When the As–Li complex (As_N–Li_Ga) in wurtzite gallium mononitride (charge -1, spin 1/2, about C3v symmetry, nucleus: As with 3 Ga at 2.30 Å and 1 Li at 2.39 Å, part of the defect and with the most spin) is calculated with HSE06, the quadrupole coupling constant e²qQ/h of ⁷⁵As is 191 MHz, the quadrupole asymmetry parameter is 0.00, the Voronoi spin population of the atom is 0.472 electrons, the PAW-sphere s spin population of the atom is 0.033 electrons, the PAW-sphere p spin population of the atom is 0.273 electrons and the Nd↑ − Nd↓ in the atom's PAW sphere is -0.001 electrons.

When a Pt dopant on a Ga site in zincblende gallium monoarsenide (F-43m) (charge -2, spin 1/2, about Cs symmetry, nucleus: As with 3 Ga at 2.40 to 2.43 Å and 1 Pt at 2.41 Å, 2.41 Å from the atom with the most spin, mean of 2 alike) is calculated with DD-PBE0 on HSE06 geometries, the quadrupole coupling constant e²qQ/h of ⁷⁵As is -62.6 MHz and the Voronoi spin population of the atom is 0.045 electrons.

We ran r2SCAN on HSE06 geometries on the As–As complex (As_Ge–As_Ge) in argutite (germanium(IV) oxide) (charge +1, spin 1/2, about C2v symmetry, nucleus: As with 6 O at 1.88 to 2.01 Å, part of the defect and with the most spin) (remark: this charge is never the stable one) and found that its quadrupole coupling constant e²qQ/h of ⁷⁵As is -26.9 MHz and its Voronoi spin population of the atom is 0.267 electrons.